DFT results

Calculations on MnIrPt₁₄ in No. 38 with r2SCAN meta-GGA yield a Mn 3d PDOS at EF (states/eV/Mn atom) of 0.33, an Ir 5d PDOS at EF (states/eV/Ir atom) of 2.06 and a Pt 5d PDOS at EF (states/eV/Pt atom) of 1.47.
With r2SCAN meta-GGA, we obtain for Sc₂Mg₂Ag₂AuTl in No. 115 a formation enthalpy of -0.4 eV/atom.